Crystal  Symmetry  System  Method  Remark  μ_Ni of the defect atom (local, > 0 if aligned with the cell moment) [μ_B]
rhodium aluminide  Pm-3m  point defect Ni_Al  DFT-PBEsol  it's magnetic in only some functionals  0.00